Calculated properties

Crystal, System, Method, Remark, Result
m-HfO₂(1̄11) with surface hydroxyls present as bridging OH (2.3 nm⁻²) and terminal OH (2.3 nm⁻²), "reaction O-H* + HfCp(NMe2)3 → O-Hf(NMe2)3* + CpH (HfCp(NMe2)3 = (cyclopentadienyl)tris(dimethylamido)hafnium), 1.31 nm² supercell", rev-vdW-DF2//r²SCAN+rVV10, not checked against measurements, E(separated products) − E(separated reactants) -1.35 eV
α-cristobalite SiO₂(101) surface with 4.9 Si-H groups per nm², "reaction Si-H* + Hf(NEtMe)4 → Si-Hf(NEtMe)3* + HNEtMe (Hf(NEtMe)4 = tetrakis(ethylmethylamido)hafnium), 1.63 nm² supercell", rev-vdW-DF2//r²SCAN+rVV10, not checked against measurements, "ΔE, separated reactants → adsorbed products 0.22 eV; E(separated products) − E(separated reactants) 0.45 eV; E_des of the gaseous product 0.23 eV"